{"compound": "a single Ti adatom at an A step (with a square microfacet) of Al(111)", "method": "RPBE", "remark": "the adatom is metastable, as it's lower once it enters or rearranges the surface", "adsorption energy difference between the foot of the step and the terrace (step minus terrace, negative if the step is favored) [eV]": -1.110}
{"compound": "interfacial S in the Mo(110)/two-layer graphene coincidence supercell", "system": "solute on the most open Mo site, interfacial coverage 1 atom / 1.12 nm², surface cells matched 16:22, rotation 6.2°, graphene strained -0.1% and -2.6%", "method": "r2SCAN+rVV10", "remark": "not checked against measurements; an idealized interface, with no sites tried inside the graphene", "energy change on moving the solute from a substitutional site in bulk Mo to the segregation site [eV]": -2.74}
{"compound": "transfer of H from adsorbed Mo(N(CH3)2)4 to the surface, giving Mo(CH3NCH2)(N(CH3)2)3* and H*, on Mo(321) carrying 10.8 NH per nm²", "system": "simulation cell of 1.67 nm² in the surface plane", "method": "RPBE//rev-vdW-DF2", "energy of the activated complex relative to the reactant in the gas phase [eV]": 1.80}
{"compound": "AlCl on Al-terminated ZrAl3(110) with the ZrAl₃-type (D0₂₃) structure", "method": "rev-vdW-DF2", "remark": "some starts fell apart, so it may be short-lived", "shortest aluminum-aluminum bond from adsorbate to surface [Å]": 2.55, "Al–Cl bond length in the adsorbate [Å]": 2.14}
{"compound": "aqueous conversion of [Cu(NH3)3(H2O)3]³⁺ (octahedral, singlet) to [Cu(NH3)3(H2O)3]³⁺ (octahedral, triplet)", "method": "PBE0-D3(BJ)/SMD//B3LYP-D4 with no outer waters", "remark": "not checked against measurements", "standard Gibbs energy change at 25 °C [kJ mol⁻¹]": -0.2}
{"compound": "baddeleyite-type HfO2", "system": "iridium substitutional on hafnium (Ir(Hf)), charge 0, spin 1/2, about C1 symmetry, nucleus: Hf with 7 O at 2.05 to 2.29 Å, 3.35 Å from the atom with the most spin", "method": "PBEsol on HSE06 geometries", "remark": "hardly checked against measurements for such a metal; the isotropic part lacks core polarization", "isotropic hyperfine coupling constant of ¹⁷⁷Hf [MHz]": 13.8, "¹⁷⁷Hf anisotropic hyperfine parameter b (A∥ = a + 2b) [MHz]": 0.92}
{"compound": "In-site-doped In2O3 (Ia-3) with [Ta]/([Ta] + [In]) = 1.56% (4.8×10²⁰ cm⁻³)", "system": "neutral dopant in a periodic supercell, site coordinated by 6 O, undoped r2SCAN lattice parameters, site symmetry 2, without SOC", "method": "LAK on r2SCAN geometries", "remark": "the same calculation in HSE06 missed its lab check; another form is close in energy, and other methods may prefer it", "calculated doped-minus-undoped band gap difference using the host-like band edges [eV]": 0.026}
{"compound": "reactant complex of the gas-phase ligand exchange B(CH3)3 + SiH3N(CH3)2 → B(CH3)2(N(CH3)2) + SiH3CH3", "system": "total electron spin 0", "method": "ωB97M-V//ωB97X-D3(BJ)", "remark": "not checked against measurements", "enthalpy relative to the separated reactants at 298 K [kJ mol⁻¹]": -45.9}
{"compound": "perovskite-phase BaTiO3 with Bi occupying 1 of the Ba sites and Sc occupying 1 of the Ti sites in 8 formula units", "system": "one quasirandom cell at its zero-stress lattice parameters, R3m space group, pseudocubic axes ordered a ≤ b ≤ c", "method": "r2SCAN+rVV10", "remark": "not checked against measurements", "lattice parameter a [Å]": 4.020, "b-axis lattice constant [Å]": 4.020, "length of lattice vector c [Å]": 4.020, "formula-unit volume [Å³]": 64.96, "average bond angle at the anions bridging octahedra [°]": 171.0, "maximum deviation of the cell angles from 90° [°]": 0.3}
{"compound": "ZrN", "space_group": "Fm-3m, cubic", "system": "osmium diffusing by the vacancy mechanism, N sublattice, paired with V_N, rich limits at the elemental references or the onset of spontaneous vacancy formation, other compounds not considered", "method": "optB86b-vdW on r2SCAN geometries", "remark": "the same calculation in r2SCAN missed its lab check; diffusion in real samples may be far faster", "diffusion activation energy at the equilibrium vacancy concentration under Zr-rich conditions [eV]": 3.19, "diffusion activation energy at the equilibrium vacancy concentration under N-rich conditions [eV]": 6.00}
{"compound": "amorphous SiO2 surface with 4.1 OH nm⁻²", "system": "etch step (*O)3Si(OH) + HF(g) → (*O)3SiF + H2O(g) (HF replacing OH), 1.45 nm² cell, Si site starting with 1.60, 1.63, 1.64 and 1.64 Å bonds to O", "method": "r2SCAN+rVV10", "remark": "one patch of a glass that a learned potential made; one site of one small amorphous model; the surface is metastable, as it has a lower form", "change in zero-point energy from the adsorbed state to the transition state [eV]": -0.05, "ZPE contribution to the adsorption energy of the unreacted adsorbed state [eV]": 0.08}
{"compound": "CeO2", "space_group": "Fm-3m, cubic", "system": "CaF2-type, under uniaxial tensile stress along [100]", "method": "DFT-r2SCAN", "remark": "run without spin, though a magnetic state lies lower at the highest stress; past the first instability in r2SCAN", "energy relative to the unstrained structure at 52.5% tensile strain [meV/atom]": 2244.1, "energy relative to the unstrained structure at 55% tensile strain [meV/atom]": 2397.0, "energy relative to the unstrained structure at 57.5% tensile strain [meV/atom]": 2549.1}
{"compound": "O vacancy with 2 N in place of 2 O beside it near the interface of amorphous Al2O3 on β-Ga2O3(-201)", "system": "depth 1.1 Å in β-Ga2O3 (from interface 1)", "method": "HISS", "remark": "one site in one model; shallow levels aren't counted; involves a charge at which two N have bonded as N2 or its anion; the defect moves or rebonds away from this site; includes a wider rearrangement of the stack; a broken-symmetry spin state", "equilibrium charge state for E_F at E_V of β-Ga2O3 [e]": 6, "lowest-formation-energy charge state, E_F at CBM of β-Ga2O3 [e]": -2}
{"compound": "tetragonal rutile SnO2", "system": "gold substitutional on tin (Au(Sn)), charge 0, spin 1/2, about C2h symmetry, nucleus: Sn with 6 O at 2.02 to 2.07 Å, 3.75 Å from the atom with the most spin, mean of 2 alike", "method": "DD-PBE0 on HSE06 geometries", "remark": "the isotropic part lacks core polarization", "Fermi contact term of the ¹¹⁹Sn hyperfine interaction [MHz]": 13.8, "anisotropic ¹¹⁹Sn hyperfine coupling constant b (A∥ = a + 2b) [MHz]": -5.69}
{"compound": "perovskite-phase SrTiO3 with Nd occupying 4 of the Sr sites and Al occupying 4 of the Ti sites in 8 formula units", "system": "one SQS supercell, lattice and ions fully relaxed", "method": "HSE06 on r2SCAN+rVV10 geometries", "remark": "not checked against measurements; the frozen 4f shell biases this method", "ΔE vs. 0.5 SrTiO3 (perovskite) + 0.5 NdAlO3 (perovskite) [meV per formula unit]": 106.9}
{"compound": "Si2CN4", "space_group": "Aea2", "system": "In on C's site", "method": "DFT-r2SCAN", "shortest In–N separation, defect charge +2 [Å]": 2.07, "In displacement from the ideal lattice site, charge state +2 [Å]": 2.07, "shortest In–N separation, defect charge +1 [Å]": 1.96, "In displacement from the ideal lattice site, charge state +1 [Å]": 1.59, "shortest In–N separation, defect charge 0 [Å]": 1.98, "In displacement from the ideal lattice site, charge state 0 [Å]": 1.28}
{"compound": "reaction Ru(cyclo[CCHCHCHCHCH])(chd)* → Ru(chd)* + cyclo[CCHCHCHCHCH]* on Ru(0001) precovered with 7.5 CO per nm²", "system": "1.59 nm² cell, chd: 1,3-cyclohexadiene", "method": "harmonic transition-state theory on RPBE//rev-vdW-DF2", "remark": "an adsorbate's ring lies on the surface, and has nearly left its metal", "log10 k_fwd (s⁻¹) at 200 °C": 3.0, "log10 k_fwd (s⁻¹) at 300 °C": 4.7, "log10 k_fwd (s⁻¹) at 400 °C": 5.9}
{"compound": "clean TiN(100) surface", "system": "C atom (in CH3; bonded to 3 H, and to Ti of the surface; one of 2 alike) of the adsorbed product of the step InMe2* → InMe* + Me* (earlier: InMe3 dissociates at its bond to Me), areal coverage of 0.86 per square nanometer", "method": "r2SCAN on r2SCAN+rVV10 geometries", "remark": "the program warned about the relaxation's electronic state; the product may have lower forms", "ground-state Bader charge of C [e]": -0.35, "Q_Bader of C (final state, incl. core-hole charge) [e]": -1.20, "Bader electrons gained by the adsorbate upon core-hole creation (overestimates the charge transfer)": 0.59}
{"compound": "amorphous indium gallium oxide with an atomic In:Ga ratio of 1:5", "system": "O atom (bonded to 3 Ga; 3.64 Å from the defect) at interstitial H (charge -1; as a hydroxyl; nearest metals Ga at 2.2 Å, Ga at 2.3 Å, In at 2.7 Å, Ga at 3.3 Å and Ga at 3.6 Å)", "method": "DFT-r2SCAN", "remark": "such values missed their lab check; a learned potential made the glass; the structure isn't a minimum in HSE06; it may ionize in a larger cell; metals trap two of the electrons, and in HSE06 such forms are almost never as stable as charge +1", "¹⁷O NMR quadrupolar coupling parameter C_Q [MHz]": 5.91, "EFG tensor asymmetry": 0.30}
{"compound": "4H-SiC", "system": "carbon on the silicon site adjacent to a gallium substitutional on silicon (C(Si)–Ga(Si)), 4H polytype, charge 0, spin 1/2, on the hexagonal site of Si and the quasi-cubic site of Si, about Cs symmetry, nucleus: C with 1 C at 1.68 Å and 3 Si at 1.93 Å, 2.59 Å from the atom with the most spin", "method": "DD-PBE0 on HSE06 geometries", "¹³C Fermi contact term a [MHz]": 20.4, "¹³C anisotropic hyperfine parameter b (A∥ = a + 2b) [MHz]": 5.11, "net spin within the atom's Voronoi cell [electrons]": 0.045}
{"compound": "intermediate formed when HfF4 undergoes gas-phase ligand exchange with In(CH3)3 to yield Hf(CH3)F3 and In(CH3)2F", "system": "on the singlet surface, new bonds made with the old ones still present", "method": "ωB97X-D3(BJ)", "d(Hf–F) for the bond broken by the reaction [Å]": 2.01, "Hf-F Mayer bond order (bond broken by the reaction)": 0.70, "d(In–C) for the bond broken by the reaction [Å]": 2.28, "In-C Mayer bond order (bond broken by the reaction)": 0.65, "Hf–C distance (bond formed in the reaction) [Å]": 2.52, "Mayer bond order of the Hf–C bond formed in the reaction": 0.43}
{"compound": "individual Ru adatom at the Os(0001) B-step with triangular microfacets", "method": "transition-state theory on RPBE with r2SCAN+rVV10's prefactor", "remark": "the same calculation in r2SCAN+rVV10 missed its lab check on barriers; functionals disagree on its spin", "per-path rate constant for interlayer hopping down the step at 25 °C [s⁻¹]": 2e+07, "per-path rate constant for interlayer hopping down the step at 100 °C [s⁻¹]": 2e+08, "per-path rate constant for interlayer hopping down the step at 250 °C [s⁻¹]": 2.8e+09, "per-path rate constant for interlayer hopping down the step at 400 °C [s⁻¹]": 1.2e+10}
{"compound": "Cu2Al3", "space_group": "P-3m1, trigonal", "system": "free-standing 1.43 nm thick (11-20) film, thickness of 7 atomic planes", "method": "DFT-r2SCAN", "remark": "not checked against measurements", "formation energy per atom relative to the parent bulk crystal at 0 K [eV/atom]": 0.136, "excess energy per unit nominal surface area at 0 K [J/m2]": 1.08}
{"compound": "unsupported (110) slab of rutile GeO2 (space group P42/mnm) containing 6 cation layers", "system": "1 Si_Ge in a bare 2×1 cell of 36 Å², dopants in the first subsurface cation layer", "method": "one-shot HSE06 on r2SCAN+rVV10 orbitals and geometries", "remark": "the same calculation in r2SCAN+rVV10 missed its lab check", "segregation energy, E(Si at this site) − E(Si at slab center) [eV per Si]": -0.045}